Calculated properties

Within r²SCAN, SnGa₃Cu₄Ca₂ in P-4m2 is found to have a minimum Cu–Ga interatomic distance of 2.41 angstrom, a minimum Cu–Sn interatomic distance of 2.59 angstrom and a minimum Ca–Cu interatomic distance of 3.21 angstrom.
NiAuZn4 in C2/m was studied in r²SCAN, where its minimum Ni–Zn interatomic distance equals 2.57 angstrom, its nearest-neighbour Zn–Zn distance equals 2.57 angstrom and its minimum Au–Zn interatomic distance equals 2.69 angstrom.
CaZn2Ga3 in Immm was studied in r²SCAN, where its nearest-neighbour Ga–Ga distance equals 2.43 angstrom, its nearest-neighbour Zn–Zn distance equals 2.45 angstrom, its minimum Zn–Ga interatomic distance equals 2.54 angstrom and its minimum Ca–Ga interatomic distance equals 3.08 angstrom.
Bi₂SrS₄ in Pnma was studied in r2SCAN+rVV10, where its minimum Bi–S interatomic distance equals 2.73 angstrom and its minimum Sr–S interatomic distance equals 3.05 angstrom.
Zn3PI3 in Pm was studied in r2SCAN+rVV10, where its minimum Zn–P interatomic distance equals 2.29 angstrom and its minimum Zn–I interatomic distance equals 2.61 angstrom.
Ni₁₄NbTa in P4/mmm was studied in r²SCAN, where its nearest-neighbour Ni–Ni distance equals 2.47 angstrom, its minimum Nb–Ni interatomic distance equals 2.53 angstrom and its minimum Ta–Ni interatomic distance equals 2.53 angstrom.
C18H9Cl3FeI2 in P-1 was studied in r2SCAN+rVV10, where its minimum C–H interatomic distance equals 1.08 angstrom, its nearest-neighbour C–C distance equals 1.21 angstrom, its minimum C–Cl interatomic distance equals 1.72 angstrom, its minimum Fe–C interatomic distance equals 2.02 angstrom and its minimum C–I interatomic distance equals 2.08 angstrom.
PaYSr₂As₄ in P2/m was studied in r2SCAN+rVV10, where its minimum Pa–As interatomic distance equals 2.83 angstrom, its minimum Y–As interatomic distance equals 2.92 angstrom and its minimum Sr–As interatomic distance equals 3.11 angstrom.
La5Ru2In in I4/mcm was studied in r²SCAN, where its minimum La–Ru interatomic distance equals 2.86 angstrom and its minimum La–In interatomic distance equals 3.48 angstrom.
PaCaBr₆ in C2/m was studied in r2SCAN+rVV10, where its minimum Pa–Br interatomic distance equals 2.79 angstrom and its minimum Ca–Br interatomic distance equals 2.88 angstrom.
FeCo₅S₈ in F-43m was studied in r²SCAN, where its minimum Co–S interatomic distance equals 2.25 angstrom and its minimum Fe–S interatomic distance equals 2.26 angstrom.
Within r2SCAN+U, NaPuO₅C in P6₃/mmc is found to have a minimum C–O interatomic distance of 1.28 angstrom, a minimum Pu–O interatomic distance of 1.80 angstrom and a minimum Na–O interatomic distance of 2.83 angstrom.